ordered Mg$_{0.8}$Zn$_{0.2}$O in Immm, orthorhombic, under biaxial strain of -3% in the (010) plane | HSE06 | calculated E$_{g}$^dir: 5.741 eV
ordered Ga$_{0.8}$Al$_{0.2}$P$_{0.8}$As$_{0.2}$ in Imm2, orthorhombic, under biaxial strain of +0.8% in the (010) plane | r2SCAN (remark: without LO-TO splitting) | top zone-centre optical mode: 452 cm⁻¹
Mo$_{2}$Nb in Cmmm, orthorhombic, using the WMo$_{2}$ cell parameters | HSE06 | DOS within ~0.2 eV of E$_{F}$: 0.418 states/eV per atom
Ga$_{2}$CaSe$_{4}$ in I422, tetragonal | PET-OMAD-S (machine-learned potential) | second-order elastic constant C$_{44}$: 23.75 GPa | Voigt-Reuss-Hill Poisson ratio ν$_{VRH}$: 0.249 | polycrystalline longitudinal sound velocity: 3.663 km s⁻¹ | speed of sound (shear waves, polycrystal): 2.116 km s⁻¹ | Debye temperature from elastic constants: 241.7 K